Calculated properties

Calculations on the gas-phase ion-pair formation e⁻ + GeCl2(SMe2) → GeCl(SMe2)⁺ + Cl⁻ + e⁻ with r2SCAN-D4//ωB97X-D3(BJ) (remark: not checked against measurements) yield a thermochemical onset at 0 K of 6.80 eV.